Computed values

AlMe2(OiPr) adsorbed on bare rutile TiO2(110), coverage 0.87 × 10¹⁴ cm⁻², molecular state by rev-vdW-DF2//r²SCAN+rVV10 (remark: not checked against measurements; depends on the slab's thickness; counts from the monomer, though the vapour can be largely dimers; at best metastable, as a reacted form is lower in r2SCAN+rVV10) => adsorption energy (negative if bound) -2.41 eV
SiMe3(NMe2) adsorbed on amorphous Al2O3 with 7.2 OH per nm², coverage 0.90 per nm², intact by RPA+rSE@PBEsol//r²SCAN+rVV10 (remark: not checked against measurements; one small patch, and a learned potential made the glass; the surface is metastable, as it has a lower form) => adsorption energy (negative if bound) -1.20 eV
Ir(EtCp)(chd) adsorbed on Ir(111) precovered with 5.6 NH per nm², 1.61 nm² cell, chd: 1,3-cyclohexadiene by rev-vdW-DF2 (remark: this method missed its lab check on clean surfaces; the layer has a lower arrangement that the search missed; the search may have missed a lower arrangement of the layer) => adsorption energy (negative if bound) -1.05 eV
CF3/a-SiO2 with 4.1 surface OH groups per nm², coverage 0.69 × 10¹⁴ cm⁻², molecular state by ωB97M-V//r²SCAN+rVV10 (remark: the same calculation in r2SCAN+rVV10 missed its lab check; one small patch, and a learned potential made the glass; the surface is metastable, as it has a lower form; at best metastable, as a reacted form is lower in r2SCAN+rVV10) => adsorption energy (negative if bound) -0.34 eV
O3 adsorbed on Ru(0001) precovered with 0.6 cymene per nm², 1.59 nm² cell, cymene: p-cymene by r²SCAN+rVV10//rev-vdW-DF2 (remark: the same calculation in rev-vdW-DF2 missed its lab check on clean surfaces; includes a transfer of charge that depends on the cell, and is probably overstated; an adsorbed state may be short-lived; only a state on top of the layer, and a chemisorbed one may have been missed; it may split as it lands) => adsorption energy (negative if bound) -0.80 eV
CH3NCH2 adsorbed on Ni/Si-terminated NiSi(111) by optB88-vdW//rev-vdW-DF2 (remark: the same calculation in rev-vdW-DF2 missed its lab check) => adsorption energy (negative if bound) -2.41 eV, formation energy (against CH4(g), NH3(g) and H2(g)) 0.64 eV
HfCl4 adsorbed on bare monoclinic HfO2(-111), coverage 0.76 per nm², intact by RPA+rSE@PBEsol//r²SCAN+rVV10 (remark: not checked against measurements; partly dissociated, with a bond stretched by over 18%) => adsorption energy (negative if bound) -3.59 eV
adsorbed SiCl4 on Si(110):H with every surface Si site bearing one H, coverage 0.80 × 10¹⁴ cm⁻², molecular state by RPA+rSE@PBEsol//r²SCAN+rVV10 (remark: not checked against measurements) => adsorption energy (negative if bound) -0.29 eV
Ti(NEtMe)4 adsorbed on bare C54-TiSi2(001), coverage 0.64 × 10¹⁴ cm⁻², molecular state by r²SCAN+rVV10 (remark: not checked against measurements; partly dissociated, with a bond stretched by over 18%; the thin slab distorts; the surface is metastable, as it has a lower form; at best metastable, as a reacted form is lower in r2SCAN+rVV10; a bond of the surface opens) => adsorption energy (negative if bound) -2.16 eV
SiF4* on Si-terminated TaSi2(10-12) by r²SCAN+rVV10//rev-vdW-DF2 (remark: the same calculation in rev-vdW-DF2 missed its lab check) => adsorption energy (negative if bound) -0.27 eV, formation energy (against HF(g), SiH4(g) and H2(g)) -5.80 eV
Cl adatom on Co(0001) by optB88-vdW//rev-vdW-DF2 (remark: the same calculation in rev-vdW-DF2 missed its lab check) => adsorption energy (negative if bound) -3.73 eV, formation energy (against HCl(g) and H2(g)) -1.53 eV
AlMe2Cl adsorbed on Cu(100), with half a layer of Cl in fourfold hollows (c(2×2)), coverage 0.99 × 10¹⁴ cm⁻², molecular state by r²SCAN+rVV10 (remark: not checked against measurements; counts from the monomer, though the vapour can be largely dimers) => adsorption energy (negative if bound) -0.57 eV
Hf(NMe2)4 adsorbed on Mo(110), with half a layer of O in threefold hollows (2×1), coverage 0.89 per nm², intact by rev-vdW-DF2 (remark: not checked against measurements; partly dissociated, with a bond stretched by over 18%; at best metastable, as a reacted form is lower in r2SCAN+rVV10) => adsorption energy (negative if bound) -2.78 eV
SiH4 adsorbed on hydroxylated tetragonal SrTiO3(001), SrO-ended, with 3.3 OH that bridge two Sr and 3.3 lattice OH per nm², coverage 0.83 per nm², intact by RPBE-D3//r²SCAN+rVV10 (remark: not checked against measurements; the real surface's reconstruction is left out; the surface is metastable, as it has a lower form) => adsorption energy (negative if bound) -0.79 eV
NF3 on a TiN(111) slab whose next N layer is fully exchanged for O, coverage 1.08 × 10¹⁴ cm⁻², molecular state by rev-vdW-DF2 (remark: not checked against measurements; an idealized termination; at best metastable, as a reacted form is lower in r2SCAN+rVV10) => adsorption energy (negative if bound) -0.16 eV
TiCl4/Al(111), clean surface, coverage 0.91 × 10¹⁴ cm⁻², molecular state by vdW-DF2 (remark: the same calculation in r2SCAN+rVV10 missed its lab check) => adsorption energy (negative if bound) -0.75 eV